Calculated properties

Mg2Zr2Zn (I4/mmm)
functional: MACE-MPA-0 (machine-learned potential)
frequency of the lowest Γ-point optical mode (negative values denote imaginary frequencies): 86.18 cm⁻¹

MgHg2S3 (Cc), +3.6% uniaxial strain along [010], other dimensions held
functional: hybrid DFT (HSE06)
frequency of the lowest Γ-point optical mode (negative values denote imaginary frequencies): 29.14 cm⁻¹

Y4HfZrN6 (C2/m)
functional: hybrid DFT (HSE06)
frequency of the lowest Γ-point optical mode (negative values denote imaginary frequencies): 126.6 cm⁻¹

CuInTe2 (I-42d), -2% uniaxial strain along [100]
functional: DFT (PBEsol)
frequency of the lowest Γ-point optical mode (negative values denote imaginary frequencies): 47.59 cm⁻¹

Ag3ScIn2Te6 (C2)
functional: DFT (r2SCAN)
frequency of the lowest Γ-point optical mode (negative values denote imaginary frequencies): 28.86 cm⁻¹

In4BiSb3 (P-43m)
functional: vdW-DF2
frequency of the lowest Γ-point optical mode (negative values denote imaginary frequencies): 29.25 cm⁻¹

Ti6HfNb2In3 (Cmmm), -2.4% biaxial strain in the (001) plane
functional: DFT (r2SCAN)
frequency of the lowest Γ-point optical mode (negative values denote imaginary frequencies): 26.53 cm⁻¹

Sr2IrH5 (I4mm)
functional: PBEsol+D3(BJ)
frequency of the lowest Γ-point optical mode (negative values denote imaginary frequencies): 121.2 cm⁻¹